DFT results

With hybrid DFT (HSE06), we obtain for VZrSb (space group I4/mmm) (remark: without LO-TO splitting) a highest Γ-point phonon frequency of 295 1/cm. With DFT (PBEsol), we obtain for Sn4Cu2In (space group R-3m) (remark: without LO-TO splitting) a highest Γ-point phonon frequency of 153 1/cm. Calculations on W2ZrB2 (space group I4/mmm) with DFT (r2SCAN) yield a DOS near EF (about ±0.2 eV) of 0.287 states/eV per atom, an isotropically averaged Drude plasma energy of 5.173 eV, an ωp (basal plane) of 5.357 eV, a Drude plasma frequency for light polarized along c of 4.784 eV, an orientationally averaged ρλ figure of merit of 13.80 10⁻¹⁶ Ω m² and a ρλ perpendicular to the c-axis of 12.53 10⁻¹⁶ Ω m². Calculations on GaAl4SbAs4 (space group Imm2) (at 6 GPa) with DFT (PBEsol) (remark: without LO-TO splitting) yield a highest Γ-point phonon frequency of 394 1/cm. Calculations on Ti3Pt3Ge2Sn (space group I-4m2) with HSEsol yield a computed minimum vertical band gap of 1.631 eV. As measured, unstrained InAgTe2 (I-42d) has an electronic permittivity of 6.48 (300 K, E perpendicular to [111]). As measured, unstrained InAgTe2 (chalcopyrite, I-42d) has a refractive index of 3.4. Calculations on InAgTe2 (space group I-42m) (+0.5% (110) biaxial strain) with DFT (PBEsol) (remark: doubtful) yield an average high-frequency dielectric constant of 9.550 and a n_avg (long-wavelength limit, mean over directions) of 3.090. Calculations on TaHfCa2N4 (space group P2/m) with DFT (LDA) yield a DOS near EF (about ±0.2 eV) of 0.191 states/eV per atom. With WC, we obtain for ScYCa4Se6 (space group C2/m) (remark: doubtful: it includes the strain energy of another functional's geometry) a formation energy per atom of -2.02 eV per atom.